Q: What does HSE06 give for an N atom (bonded to 1 H at 1.02 Å and 2 Si at 1.67 to 1.72 Å; 5.7 Å from the defect's centre; 1.5 Å into the amorphous Si3N4 from the interface) at an N vacancy (charge -1; 1.2 Å into the amorphous Si3N4 from the interface) in a stack of Si3N4 on Si(111) (remark: one small model of the interface)?
A: The q_IAO(N) in the ground state is -1.04 e.